Computed values

crystal & space group & case & functional & result & measured \\
\hline
Cd$_{2}$HgTe$_{3}$ & I-4m2 & - & Stillinger-Weber (force field) & softest optical mode frequency at q = 0 (negative if unstable) 51.92 cm⁻¹ & - \\
SrAl$_{2}$HfO$_{6}$ & P-3m1 & - & MACE-MPA-0 (machine-learned potential) & softest optical mode frequency at q = 0 (negative if unstable) 87.63 cm⁻¹ & - \\
ThCr2Si2-type BaCu$_{2}$S$_{2}$ & - & uniaxially strained by +1% along [100] & PBE+D3 & softest optical mode frequency at q = 0 (negative if unstable) 75.92 cm⁻¹ & - \\
Cu$_{3}$Au$_{3}$Sn$_{2}$ & Amm2 & - & PET-OMat-S (machine-learned potential) & softest optical mode frequency at q = 0 (negative if unstable) 20.53 cm⁻¹ & - \\
wurtzite aluminum nitride & - & (0001) plane strained biaxially by +1.5%, remaining dimensions unchanged & DFT (PBE) & softest optical mode frequency at q = 0 (negative if unstable) 240.4 cm⁻¹; orientationally averaged electronic relative permittivity ε$_{r}$,∞ 4.605 & unstrained AlN (P63mc): electronic permittivity = 4.6 \\
InAlPAs & P3m1 & biaxially strained by +1% in the (0001) plane & DFT-LDA & softest optical mode frequency at q = 0 (negative if unstable) 59.55 cm⁻¹ & - \\
SnSiO$_{4}$ & Cmmm & biaxially strained by +1% in the (010) plane & rigid-ion Morse (force field) & softest optical mode frequency at q = 0 (negative if unstable) -235.9 cm⁻¹ & - \\
AlTaCo$_{6}$ & P4/mmm & - & EAM (force field) & softest optical mode frequency at q = 0 (negative if unstable) 116.7 cm⁻¹ & - \\